DFT results

According to DFT (r2SCAN), the Pd3Si-terminated Fe2P-type Pd2Si(0001) / 7.4 F atoms per nm² / Pd3Si2-terminated Fe2P-type Pd2Si(0001) junction (listed from the bottom up, close-packed rows parallel, the two leads twinned) (remark: an idealized interface; a lower structure may exist) has a Bader charge per area on the F (positive = electron loss) of -6.5 e/nm².